First-principles data

fluorinated (111) surface of bixbyite Y2O3 with 3.1 bridging F atoms per nm², following adsorption of 0.5 HF per nm², 1.94 nm² supercell | r²SCAN+rVV10 | pre-modification mean Bader charge of surface Y that becomes bonded to 1 added F 2.22 e | mean QTAIM (Bader) atomic charge of surface Y in the modified surface, 1 added F attached 2.25 e | pre-modification mean length of intact back-bonds to F and O at surface Y sites that receive 1 added F 2.282 Å | mean bond length of the unbroken Y–F and Y–O backbonds after surface modification (surface Y bound to 1 of the added F atoms) 2.318 Å
cubic MgO (magnesium monoxide) (space group Fm-3m, No. 225), substitutional Na on the Mg site complexed with substitutional N on the O site, charge +1, spin 1/2, about Cs symmetry, nucleus: Mg with 5 O at 1.92 to 2.17 Å and 1 N at 1.96 Å, 1.96 Å from the atom with the most spin | HSE06 (remark: this charge is never the stable one; the isotropic part lacks core polarization) | A_iso(²⁵Mg) 2.49 MHz | axial component b of the ²⁵Mg hyperfine tensor (A_∥ = A_iso + 2b) -0.29 MHz
amorphous SnO2, one Ne atom, at one cell's bottleneck, in a ring of 4 Sn and 4 O atoms, centred 1.66 Å from the nearest atom of the undisturbed glass, closest contact Ne to O 2.08 Å | PBE0-D3(BJ) on r²SCAN+rVV10 geometries (remark: not checked against measurements; a learned potential made the glass; bonds of the glass change) | bottleneck energy of the easiest permeation path through the glass, relative to the permeant in vacuum 2.82 eV | activation energy for diffusion, from the most stable site to the top of the easiest path through the glass 2.22 eV
gaseous Ti(CH2Ph)Cl3, name: (benzyl)trichlorotitanium | ωB97M-V without VV10//ωB97X-D3(BJ) (remark: not checked against measurements) | rotationally averaged electronic polarisability in the static limit 24.7 Å^3
m-hafnium(IV) oxide, substitutional Rh on the Hf site, charge +2, spin 3/2, about C1 symmetry, nucleus: O with 1 Rh at 1.90 Å and 2 Hf at 2.11 to 2.17 Å, 1.9 Å from the atom with the most spin | HSE06 (remark: a lower, rearranged state exists) | ¹⁷O principal hyperfine coupling constant (smallest in magnitude) 3.37 MHz | intermediate-magnitude principal value of the ¹⁷O hyperfine tensor 4.89 MHz | ¹⁷O A-tensor eigenvalue of largest magnitude -21.9 MHz | core correction A_1c to the ¹⁷O Fermi-contact hyperfine coupling 6.43 MHz
β-Si3N4(0001) with 6.0 OH and 6.0 NH per nm², after adsorbing 2.7 HF per nm², 1.50 nm² cell | r²SCAN+rVV10 (remark: a rebuilt layer, which a real surface needn't reach; the starting surface has a lower form) | change in the vacuum level from the unmodified surface, with potentials aligned deep in the slab -1.17 eV
atomic boron adsorbed as a layer on Rh(100), supercell area of 1.16 nm² | optB88-vdW//rev-vdW-DF2 (remark: the surface itself rearranges; lies above a mixture of thinner and denser layers in rev-vdW-DF2) | average formation energy per adsorbed species at 10.3 per square nanometre, relative to BH3 and H2 in the gas phase -1.76 eV
antipolar o-Hf0.5Zr0.5O2 (Pbca) with 3.12% anion-site N doping compensated by V_O on 1.56% of O sites, ε_xx = ε_yy = -2% referred to the polar phase's (111) plane, this phase's own lowest-energy orientation, one SQS realization, Hf16Zr16O61N2 | r²SCAN (remark: not checked against measurements) | total energy relative to the ferroelectric orthorhombic (Pca2_1) film -12.7 meV per formula unit